Simulation summary

- FeAgCu2 in I-4m2: TASK density of states within about 0.2 eV of the Fermi level 0.453 states/eV per atom, mean Fermi velocity 5.544 10⁵ m/s, spin polarisation near the Fermi level -46.62 %, largest spin moment on one atom 3.337 μB
- Cu2W3Ta in Cmmm: HISS density of states within about 0.2 eV of the Fermi level 0.533 states/eV per atom
- PbSiC3 in R3m, using the GeSiC3 cell parameters: r²SCAN+rVV10 density of states within about 0.2 eV of the Fermi level 0.159 states/eV per atom
- AgCu5Sn2 in Pmm2: DFT-LDA density of states within about 0.2 eV of the Fermi level 0.251 states/eV per atom
- BiTi2Nb2Sb in I4mm: DFT (PBEsol) density of states within about 0.2 eV of the Fermi level 0.810 states/eV per atom, shear modulus (Hill average) 16.83 GPa, Young's modulus (Hill average) 47.61 GPa, elastic constant C11 100.7 GPa, elastic constant C12 71.93 GPa, elastic constant C13 118.5 GPa
- LaAuIn5 in P4/mmm: r²SCAN+SOC density of states within about 0.2 eV of the Fermi level 0.379 states/eV per atom
- tantalum disulfide in R-3m, under an applied pressure of 6 GPa: rev-vdW-DF2 density of states within about 0.2 eV of the Fermi level 0.460 states/eV per atom, mean Fermi velocity 5.681 10⁵ m/s
- PbCuH6 in R-3m: vdW-DF-cx density of states within about 0.2 eV of the Fermi level 0.170 states/eV per atom
- TaHf5 in P-62m: LAK density of states within about 0.2 eV of the Fermi level 0.945 states/eV per atom
- ZnIrMg2O6 in R3: DFT (r2SCAN) density of states within about 0.2 eV of the Fermi level 0.717 states/eV per atom
- Sn6PdCu in R-3, using the CuAuSn6 cell parameters: hybrid DFT (HSE06) density of states within about 0.2 eV of the Fermi level 0.284 states/eV per atom
- Al4RuCoRh2 in R-3m: DFT (PBEsol) density of states within about 0.2 eV of the Fermi level 0.188 states/eV per atom, shear modulus (Hill average) 124.2 GPa, Young's modulus (Hill average) 311.3 GPa, elastic constant C11 378.1 GPa, elastic constant C12 127.5 GPa, elastic constant C13 122.9 GPa
- Y2SrS3 in P-3m1, starting from P-3m1 structure 2: r²SCAN-L density of states within about 0.2 eV of the Fermi level 0.333 states/eV per atom, energy relative to the P-3m1 (form 1) structure -5.190 meV/atom
- Mo2V3Zr2 in R-3m: DFT (PBEsol) density of states within about 0.2 eV of the Fermi level 1.372 states/eV per atom, shear modulus (Hill average) 33.94 GPa, Young's modulus (Hill average) 95.52 GPa, elastic constant C11 221.9 GPa, elastic constant C12 130.8 GPa, elastic constant C13 154.0 GPa
- PbAl2SnO6 in P4/mmm, on the lattice of BaAl2SnO6: DFT (PBEsol) density of states within about 0.2 eV of the Fermi level 0.261 states/eV per atom
- Pt2USi2 in P4/nmm: OFR2 density of states within about 0.2 eV of the Fermi level 0.983 states/eV per atom, spin polarisation near the Fermi level 53.43 %, largest spin moment on one atom 2.016 μB; vs measured: ordered moment = 1.67 μB (for U)
- GaNi2Mn in P4/mmm: hybrid DFT (HSE06) density of states within about 0.2 eV of the Fermi level 0.314 states/eV per atom, spin polarisation near the Fermi level -12.12 %, largest spin moment on one atom 3.998 μB; vs measured: GaNi2Mn (phase not stated): ordered moment = 2.8 μB (for Mn, 100 K, polarised neutron diffraction)
- Cs2Sc2Bi2S in I4/mmm: DFT-LDA density of states within about 0.2 eV of the Fermi level 0.312 states/eV per atom
- Cu2Ti2GeSiSb2 in P-4m2: DFT (r2SCAN) density of states within about 0.2 eV of the Fermi level 0.283 states/eV per atom, shear modulus (Hill average) 53.35 GPa, Young's modulus (Hill average) 137.2 GPa, elastic constant C11 184.9 GPa, elastic constant C12 89.01 GPa, elastic constant C13 78.73 GPa
- FeCeGe2 in Cmcm: hybrid DFT (HSE06) (remark: doubtful: the average over energy may be far from the value at the Fermi level itself, and can even change the other way) density of states within about 0.2 eV of the Fermi level 0.645 states/eV per atom
- Cu3IrY2 in R-3m, using the Y2IrNi3 cell parameters: DFT (r2SCAN) density of states within about 0.2 eV of the Fermi level 0.575 states/eV per atom
- ReKBr6 in R-3: AM05 density of states within about 0.2 eV of the Fermi level 0.614 states/eV per atom, spin polarisation near the Fermi level 99.86 %, largest spin moment on one atom 1.543 μB
- Sr2CdPBi in P4/mmm: hybrid DFT (HSE06) density of states within about 0.2 eV of the Fermi level 0.135 states/eV per atom
- Ni5Co2Ru2 in C2/m, using the Fe2Co2Ni5 cell parameters: DFT (PBEsol) density of states within about 0.2 eV of the Fermi level 1.384 states/eV per atom, spin polarisation near the Fermi level -7.62 %, largest spin moment on one atom 1.076 μB